When a surface Hf atom (bonded to 3 O and 3 F, and to N of the adsorbate; 2.7 Å below the adsorbate-free surface's top heavy atom) beside intact adsorbed HNMe2 on amorphous HfO2 with a surface fluorine density of 6.7 nm⁻² (surface coverage 0.84 nm⁻²) is calculated with r2SCAN on r2SCAN+rVV10 geometries (remark: one small patch, and a learned potential made the glass; the surface is metastable, as it has a lower form; a bond of the surface opens), the Bader charge of Hf (ground state) is 2.67 e and the Bader charge of Hf (with the core hole, counting its charge) is 2.82 e.